First-principles data

| formula | system | method | remark | mixing energy relative to isostructural Sn₃GeS₄Se₄ and Sn₃GeTe₄Se₄ sheets [meV/atom] |
|---|---|---|---|---|
| Sn3GeTeS3Se4 | sheet | LDA | doubtful: the cell and its end members may not have kept one structure | -3.342 |
| Sn3GeTe2S2Se4 | sheet | r²SCAN | doubtful: it includes the strain energy of another functional's geometry | 5.628 |